DFT results

crystal  symmetry  system  lab value  theory  remark  result
Cu₂AgRbH₄  #216  -  -  LDA  -  N(E) within ~0.2 eV of EF 0.086 states/eV per atom
Co₂ZrSb₂  #164  at 6 gigapascals  -  AM05  -  N(E) within ~0.2 eV of EF 0.778 states/eV per atom
SrCF  #12  -  -  r²SCAN  -  computed minimum vertical band gap 4.117 eV
Fe₃Si₂  #166  -1.5% equibiaxial strain in (0001)  -  PBEsol  doubtful  strain energy per atom 8.901 meV/atom
Ir₄MnSc  #216  at the lattice parameters of ScMnNi₄  -  r²SCAN  -  N(E) within ~0.2 eV of EF 0.733 states/eV per atom; spin polarization near the Fermi level -2.09 %; largest local spin magnetic moment μ_spin 3.926 μB
Pb₂AuPt  #166  -  -  r²SCAN  -  density ρ 13.72 g cm⁻³; lattice parameter a 4.047 Å; unit-cell parameter c 20.64 Å; shortest interatomic distance involving Au 2.977 Å
AlIn₃SbP₂As  #46  +2% biaxial (001) strain at constant perpendicular cell length  -  HSE06  -  average distance from each atom to its closest neighbor 2.578 Å; smallest first-neighbour distance of aluminum 2.476 Å; largest Al–ligand distance in the first coordination shell 2.666 Å
NiAl₃S₆  #148  at the lattice parameters of V₃NiS₆  -  HSE06  -  computed VBM–CBM gap 0.0 eV
Pt₂B  #123  -  -  HSE06  -  atomic volume 13 Å³/atom
Sr₂Ba₂NaB₃N₆  #69  -  -  rev-vdW-DF2  -  atomic volume 17 Å³/atom
LiRu₂Nb  #225  -  -  r2SCAN-L  -  N(E) within ~0.2 eV of EF 0.846 states/eV per atom; average vF 3.718 10⁵ m/s
ordered In₀.₆Al₀.₄P  #166  -  -  MS1  -  E_f -0.1 eV/atom
V₂MnB₄  #71  -  -  PBEsol  -  magnetization M 0.2 μB/atom
Sc₂O₃  #61  +2.4% equibiaxial strain in (100)  unstrained Sc2O3 (Ia-3): band gap = 6.0 eV (approximate)  DD-r2SCANH  -  computed VBM–CBM gap 6.6 eV
LaAu6Si2  P4/mmm  -1.6% biaxial strain in the (001) plane  -  r²SCAN  -  N(E) within ~0.2 eV of EF 0.352 states/eV per atom; ⟨σ∥⟩ (tension positive) -0.442 GPa
Pt₂Nb₃Hf₃  #25  -4.5% strain applied along the [010] axis  -  r2SCAN+SOC  -  atomic volume 18 Å³/atom